Calculations on TeAsI (P3m1, #156) with DFT-LDA yield an elastic modulus C13 of 14.97 GPa, an elastic modulus C33 of 32.76 GPa, an elastic modulus C44 of 13.79 GPa and a Poisson's ratio (Voigt–Reuss–Hill average) of 0.245.
With DFT-LDA, we obtain for Ac2SH4 (R-3m, #166) an elastic modulus C13 of 36.68 GPa, an elastic modulus C33 of 123.8 GPa, an elastic modulus C44 of 29.82 GPa, a Poisson's ratio (Voigt–Reuss–Hill average) of 0.267, a longitudinal acoustic velocity (polycrystalline average) of 4.167 km/s and an aggregate shear-wave velocity VS of 2.351 km/s.
With GGA-PBEsol, we obtain for AlZrZn2 (P4/mmm) an elastic modulus C13 of 87.61 GPa, an elastic modulus C33 of 134.0 GPa, an elastic modulus C44 of 89.24 GPa, an orientationally averaged unscreened plasma frequency of 5.986 eV, an ab-plane unscreened plasma frequency of 6.872 eV and a bare c-axis plasma frequency ωp,c of 3.613 eV.
With GGA-PBEsol, we obtain for Mg2CdZn3Te6 (P3m1) an elastic modulus C13 of 27.80 GPa, an elastic modulus C33 of 78.35 GPa, an elastic modulus C44 of 12.95 GPa, a Poisson's ratio (Voigt–Reuss–Hill average) of 0.331, a longitudinal acoustic velocity (polycrystalline average) of 3.572 km/s and an aggregate shear-wave velocity VS of 1.794 km/s.
With r²SCAN, we obtain for GaInCdTe4 (I-4, #82) an elastic modulus C13 of 21.13 GPa, an elastic modulus C33 of 41.67 GPa, an elastic modulus C44 of 21.55 GPa, a Poisson's ratio (Voigt–Reuss–Hill average) of 0.258, a longitudinal acoustic velocity (polycrystalline average) of 2.984 km/s and an aggregate shear-wave velocity VS of 1.705 km/s.
Calculations on AlIn2Sc2N5 (R3m, #160) with GGA-PBEsol yield an elastic modulus C13 of 101.4 GPa, an elastic modulus C33 of 402.6 GPa, an elastic modulus C44 of 99.90 GPa, a Poisson's ratio (Voigt–Reuss–Hill average) of 0.260, a longitudinal acoustic velocity (polycrystalline average) of 7.640 km/s and an aggregate shear-wave velocity VS of 4.351 km/s.
With SG4, we obtain for TlIrTe2 (P-3m1) an elastic modulus C13 of 36.84 GPa, an elastic modulus C33 of 71.90 GPa, an elastic modulus C44 of 22.23 GPa, a Poisson's ratio (Voigt–Reuss–Hill average) of 0.319, a longitudinal acoustic velocity (polycrystalline average) of 2.937 km/s and an aggregate shear-wave velocity VS of 1.515 km/s.
With GGA-PBEsol, we obtain for PbCaTe2 (R-3m, #166) an elastic modulus C13 of 33.14 GPa, an elastic modulus C33 of 64.34 GPa, an elastic modulus C44 of 37.11 GPa, a Poisson's ratio (Voigt–Reuss–Hill average) of 0.263, a longitudinal acoustic velocity (polycrystalline average) of 3.408 km/s and an aggregate shear-wave velocity VS of 1.933 km/s.